Simulation summary

Task: estimate the r²SCAN result for SrIrSn3 in I4mm.
Answer: elastic shear modulus 28.3 GPa, Young's modulus 75.6 GPa, Poisson ratio (ν) 0.33, crystallographic density D_x 8.19 g/cm³, incompressibility K 75.4 GPa and A^U 0.25

Task: estimate the r²SCAN result for Ir2TaAl in P4/mmm.
Answer: CIELAB lightness L* 74, color coordinate a* 0.00, CIELAB yellow-blue coordinate b* -2 and C* value in CIELAB color space 2

Task: estimate the r²SCAN result for Sc4HfZr in C2/c.
Answer: mean Bader charge on scandium atoms 0.57 e, mean Bader charge on hafnium atoms -1.56 e and mean Bader charge on zirconium atoms -0.70 e

Q: What does r²SCAN give for GaHf6N3 in P21/m?
A: The main component V_zz of the EFG tensor at Ga is 10.4 ×10²¹ V/m², the EFG asymmetry parameter η at the Ga site is 0.40, the magnitude of e²qQ/h at the Ga site is 43.1 MHz and the highest zero-field quadrupole resonance frequency of the Ga nuclei is 22.1 MHz.

Q: What does r²SCAN give for Fe2Pd8Bi in C2/m (remark: metallic, and in good metals electrons carry most of the heat)?
A: The B/G ratio is 3.66, the longitudinal sound velocity is 4.31 km/s, the transverse sound velocity is 1.93 km/s, the Debye velocity is 2.18 km/s, the Debye temperature (Θ_D) is 260 K and the lower limit of lattice thermal conductivity is 0.73 W/(m·K).

Task: estimate the r²SCAN result for La2RhZn4Ga3 in P-4m2.
Answer: average volume per atom 19.2 Å3/atom

Task: estimate the r2SCAN+rVV10 result for C8H10F2N6O3 in P-1.
Answer: hole effective mass at 7° from [110] 11 m₀, hole effective mass at 29° from [1−10] 15 m₀ and effective hole mass along a direction tilted 17° from the normal to the a–b plane 28 m₀

Task: estimate the r²SCAN result for Sr2ScRuO6 in Fm-3m.
Answer: crystallographic density D_x 5.45 g/cm³